Calculated properties

Compound, Space group, Case, Method, Remark, Result
lead silicide PbSi₅, P3m1, uniaxial strain ∥ [0001]: -2.4%, MACE-MPA-0 (machine-learned potential), -, E(ε) − E(0) 4.245 meV/atom; uniaxial tensile stress (negative in compression) -2.403 GPa
PbSnSeTe, P4/mmm, "(001) biaxial strain, ε = +3%", LDA, -, calculated band gap 0.00 eV
gold lead hafnium oxide Au₂PbHfO₄, P3̄m1, -, RPBE, doubtful, DOS near EF (about ±0.2 eV) 0.174 states/eV per atom
Rh-Cu-Al compound RhCuAl₂, P4/mmm, -, PBEsol, -, bulk modulus B0 166 GPa
HfSn3S7Se, P3m1, at 4.5 GPa, PBE+D3(BJ), -, lattice constant a 3.611 angstrom; c 21.82 angstrom; density 5.647 g/cm^3; average nearest-neighbor distance 2.556 angstrom; shortest Sn–neighbor distance in the first coordination shell 2.552 angstrom; longest Sn bond length in the first coordination shell 2.653 angstrom
Sr₂VTeO₆, R3̄m, -, PBE+U, -, total magnetic moment per atom 0.00 μB/atom
zirconium titanium hydride ZrTiH₄, C2/m, "(001) biaxial strain, ε = -3%", PBEsol, -, calculated band gap 0.00 eV
Li-In-Au-Sn compound LiInAuSn, F4̄3m, -, r2SCAN, doubtful, Fermi-surface average of vF 9.245 10⁵ m/s
calcium zirconium titanium oxide Ca₂ZrTiO₆, P4/mmm, -, rigid-ion Morse (force field), -, isotropic shear modulus μ (Hill approximation) 97.99 GPa; VRH Young's modulus 248.8 GPa; elastic modulus C11 311.7 GPa; elastic modulus C12 140.0 GPa; elastic modulus C13 87.21 GPa; elastic modulus C33 368.4 GPa
SnWO5, Pmn21, -, SCAN, doubtful: it includes the strain energy of another functional's geometry, formation energy -1.94 eV per atom
WC-type tantalum(IV) carbide, -, -, BLYP, -, DOS near EF (about ±0.2 eV) 0.853 states/eV per atom; Fermi-surface average of vF 3.555 10⁵ m/s
zirconium titanium silicide ZrTi₃Si₄, Pmm2, -, PET-OMat-S (machine-learned potential), -, average volume per atom 15.7 A^3/atom